{"compound": "Ba2SnSe2S2", "space_group": "P21/m", "method": "r2SCAN+rVV10", "barycentre of the filled part of the Se 4p band referenced to the valence band edge E_v [eV]": -1.52, "S 3p PDOS per atom integrated over occupied states": 5.0, "barycentre of the filled part of the S 3p band referenced to the valence band edge E_v [eV]": -1.94}
{"compound": "Cs4PbS3", "space_group": "P21", "method": "r2SCAN+rVV10", "barycentre of the filled part of the S 3p band referenced to the valence band edge E_v [eV]": -1.03}
{"compound": "Rb2LiUCl6", "space_group": "Fm-3m", "method": "r2SCAN+U", "barycentre of the filled part of the Cl 3p band referenced to the valence band edge E_v [eV]": -4.27}
{"compound": "CsAgMoCl6", "space_group": "P312", "method": "r2SCAN+U+rVV10", "barycentre of the filled part of the Cl 3p band referenced to the valence band edge E_v [eV]": -2.71}